| Crystal | Symmetry | Method | Volume [Å³/atom] |
|---|---|---|---|
| tetragonal TiMo8 | I4/mmm, #139 | PET-OMat-S (machine-learned potential) | 16 |